First-principles data

polar orthorhombic (Pca21) HfO2 with Ho on 18.8% of the cation sites and compensating vacancies on 4.69% of the O sites, zero external stress, random alloy modelled by one Hf26Ho6O61 SQS; r2SCAN+rVV10 (remark: the polar phase is strongly distorted); cell volume per cation: 33.96 Å^3; avg. polar displacement of anions vs. ideal fluorite lattice sites: 0.167 angstrom
polar orthorhombic (Pca21) HfO2 with In on 6.25% of the cation sites and compensating vacancies on 1.56% of the O sites, (111) film at +2% biaxial strain, one quasi-random Hf30In2O63 cell, lowest unconstrained path found for polarization reversal in 32 formula units; r2SCAN+rVV10; average volume per cation in the transition-state structure: 33.70 Å^3; calculated bandgap (at the transition state): 4.0 eV
wurtzite-type GaN with zinc substituted on 37.5% and molybdenum on 12.5% of the cation sites, zero external stress, random alloy modelled by one Ga24Zn18Mo6N48 SQS; r2SCAN+rVV10; cell volume per cation: 23.68 Å^3; c/a axial ratio: 1.618; mean wurtzite u value: 0.3782; net cell spin moment with initial moments aligned parallel: 1 μ_B
polar orthorhombic (Pca21) ZrO2 with Ga on 6.25% of the cation sites and compensating vacancies on 1.56% of the O sites, film orientation (001), biaxial strain 0%, one Zr30Ga2O63 SQS, switching path: uniform, via Pbcm, oxygen through the cation planes; r2SCAN+rVV10; average volume per cation in the transition-state structure: 33.01 Å^3; calculated bandgap (at the transition state): 3.8 eV
layered hexagonal phase of GaN containing lithium at 8.33% and zirconium at 16.7% of the cation sites, constrained to stay flat, zero external stress, random alloy modelled by one Ga36Zr8Li4N48 SQS; r2SCAN+rVV10; cell volume per cation: 23.17 Å^3; c/a axial ratio: 1.360
orthorhombic Pca2₁ Hf0.5Zr0.5O2, uniform switching with polar-spacer interchange, (011) film, ε_biax = -3%, one quasirandom Hf16Zr16O64 cell; r2SCAN+rVV10; average volume per cation in the transition-state structure: 32.64 Å^3; calculated bandgap (at the transition state): 4.7 eV
polar orthorhombic (Pca21) Hf0.5Zr0.5O2 with Gd on 12.5% of the cation sites and compensating vacancies on 3.12% of the O sites, (111) film, εxx = εyy = +2%, single SQS cell (Hf14Zr14Gd4O62), lowest unconstrained switching pathway found, 32 f.u. switched; r2SCAN+rVV10 (remark: the polar phase is strongly distorted; 4f levels left out); average volume per cation in the transition-state structure: 35.03 Å^3; calculated bandgap (at the transition state): 3.8 eV
layered hexagonal phase of AlN containing magnesium at 16.7% and hafnium at 16.7% of the cation sites, constrained to stay flat, film constrained in plane to the (0001) net of the wurtzite phase, equibiaxial strain +3%, alloy modeled by one Al32Mg8Hf8N48 SQS; r2SCAN+rVV10; cell volume per cation: 21.03 Å^3; c/a axial ratio: 1.312; σin-plane, mean (+ tensile, − compressive): -9.8 GPa
polar orthorhombic Hf0.5Zr0.5O2 whose cation sites are 6.25% Al and 3.12% Ti, with 1.56% of the O sites vacant to compensate, zero external stress, random alloy modelled by one Zr15Hf14Al2TiO63 SQS; r2SCAN+rVV10; cell volume per cation: 33.14 Å^3; avg. polar displacement of anions vs. ideal fluorite lattice sites: 0.229 angstrom
antipolar orthorhombic Pbca HfO2 with a lanthanum cation fraction of 12.5% and a compensating oxygen-vacancy concentration of 3.12% of O sites, film constrained in plane to the (001) net of the polar phase, biaxially strained by 0%, own lowest-energy orientation, alloy modeled by one Hf28La4O62 SQS; r2SCAN+rVV10; cell volume per cation: 34.44 Å^3; σin-plane, mean (+ tensile, − compressive): 1.1 GPa
wurtzite AlN with Y on 8.33% of the cation sites, with the dopants filling adjacent basal planes in turn, stress-free, Al44Y4N48 cell, lowest unconstrained path found for polarization reversal in 48 formula units; r2SCAN+rVV10; average volume per cation in the transition-state structure: 22.21 Å^3; axial ratio c/a at the transition state: 1.610; calculated bandgap (at the transition state): 3.3 eV
polar Pca2₁ phase of HfO2 with 3.12 cat.% Ca and 6.25 cat.% Ta, fully relaxed, one Hf29Ta2CaO64 SQS, uniform shift-across (SA) switching path through Pbcm, O passing through the cation planes; r2SCAN+rVV10; average volume per cation in the transition-state structure: 32.36 Å^3; calculated bandgap (at the transition state): 4.2 eV